rSCAN predicts that TiTaO₄ (P4̄m2) (at a pressure of 4.5 GPa) has an average DOS within approximately ±0.2 eV of the Fermi level of 0.442 states/eV per atom, a spin polarization near the Fermi level of 81.04 % and a highest spin magnetic moment among all atomic sites of 0.762 μB.

GGA-PBEsol predicts that PtBi2 (P31m) has an average DOS within approximately ±0.2 eV of the Fermi level of 0.387 states/eV per atom.